When Cl at a vacancy trap on the Si sublattice of tantalum silicide (TaSi2) (space group P6_222) (Cl coordinated by 5 Ta and 7 Si) is calculated with PBEsol on rescaled r2SCAN geometries (remark: not checked against measurements), the interstitial Cl–vacancy binding energy without zero-point correction (positive = attractive) is 5.86 eV and the trapping energy of interstitial chlorine at the vacancy (positive if trapping is favourable, including r2SCAN zero-point energy) is 5.87 eV.